Simulation summary

Be2Li2O3 [C2/m, No. 12]
functional: PBEsol, harmonic
lowest Γ-point optical phonon frequency (PBEsol, negative if imaginary): 217 cm^-1
PBEsol wavenumber of the highest mode at q = 0 with no LO-TO correction: 889 cm^-1
lowest phonon frequency at cell-doubling q-points (PBEsol, negative if imaginary): 74 cm^-1
GGA-PBEsol frequency of the leading phonon instability (negative, 0 if absent): 0 cm^-1
maximum phonon frequency (PBEsol): 1043 cm^-1
PBEsol mean phonon frequency ⟨ω⟩: 511 cm^-1

AgLuCa2Se4 [Cmmm, No. 65], element: Ag
functional: PBEsol, harmonic
lowest Γ-point optical phonon frequency (PBEsol, negative if imaginary): -8 cm^-1
PBEsol wavenumber of the highest mode at q = 0 with no LO-TO correction: 243 cm^-1
lowest phonon frequency at cell-doubling q-points (PBEsol, negative if imaginary): -18 cm^-1
GGA-PBEsol frequency of the leading phonon instability (negative, 0 if absent): -18 cm^-1
maximum phonon frequency (PBEsol): 253 cm^-1

TaCO4 [Cmmm]
functional: PBEsol, harmonic
lowest Γ-point optical phonon frequency (PBEsol, negative if imaginary): 53 cm^-1
PBEsol wavenumber of the highest mode at q = 0 with no LO-TO correction: 1698 cm^-1
lowest phonon frequency at cell-doubling q-points (PBEsol, negative if imaginary): 3 cm^-1
GGA-PBEsol frequency of the leading phonon instability (negative, 0 if absent): 0 cm^-1
maximum phonon frequency (PBEsol): 1778 cm^-1
PBEsol mean phonon frequency ⟨ω⟩: 508 cm^-1

PtGeSe [Pca21, No. 29], element: Ge
functional: PBEsol, harmonic
lowest Γ-point optical phonon frequency (PBEsol, negative if imaginary): 98 cm^-1
PBEsol wavenumber of the highest mode at q = 0 with no LO-TO correction: 257 cm^-1
lowest phonon frequency at cell-doubling q-points (PBEsol, negative if imaginary): 60 cm^-1
GGA-PBEsol frequency of the leading phonon instability (negative, 0 if absent): 0 cm^-1
maximum phonon frequency (PBEsol): 272 cm^-1
PBEsol mean phonon frequency ⟨ω⟩: 177 cm^-1

TiGeO4 [P2/c, No. 13]
functional: PBEsol, harmonic
lowest Γ-point optical phonon frequency (PBEsol, negative if imaginary): 162 cm^-1
PBEsol wavenumber of the highest mode at q = 0 with no LO-TO correction: 781 cm^-1
lowest phonon frequency at cell-doubling q-points (PBEsol, negative if imaginary): 98 cm^-1
GGA-PBEsol frequency of the leading phonon instability (negative, 0 if absent): 0 cm^-1
maximum phonon frequency (PBEsol): 805 cm^-1
PBEsol mean phonon frequency ⟨ω⟩: 406 cm^-1

Si4O13P2 [P-1, No. 2]
functional: PBEsol, harmonic
lowest Γ-point optical phonon frequency (PBEsol, negative if imaginary): 63 cm^-1
PBEsol wavenumber of the highest mode at q = 0 with no LO-TO correction: 1211 cm^-1
lowest phonon frequency at cell-doubling q-points (PBEsol, negative if imaginary): 14 cm^-1
GGA-PBEsol frequency of the leading phonon instability (negative, 0 if absent): 0 cm^-1
maximum phonon frequency (PBEsol): 1275 cm^-1
PBEsol mean phonon frequency ⟨ω⟩: 553 cm^-1

ZrVO7P [P-1, No. 2]
functional: PBEsol, harmonic
lowest Γ-point optical phonon frequency (PBEsol, negative if imaginary): 38 cm^-1
PBEsol wavenumber of the highest mode at q = 0 with no LO-TO correction: 1165 cm^-1
lowest phonon frequency at cell-doubling q-points (PBEsol, negative if imaginary): -21 cm^-1
GGA-PBEsol frequency of the leading phonon instability (negative, 0 if absent): -21 cm^-1
maximum phonon frequency (PBEsol): 1200 cm^-1

BiPtSc [F-43m, No. 216]
functional: PBEsol, harmonic
lowest Γ-point optical phonon frequency (PBEsol, negative if imaginary): 136 cm^-1
PBEsol wavenumber of the highest mode at q = 0 with no LO-TO correction: 201 cm^-1
lowest phonon frequency at cell-doubling q-points (PBEsol, negative if imaginary): 62 cm^-1
GGA-PBEsol frequency of the leading phonon instability (negative, 0 if absent): 0 cm^-1
maximum phonon frequency (PBEsol): 241 cm^-1
PBEsol mean phonon frequency ⟨ω⟩: 138 cm^-1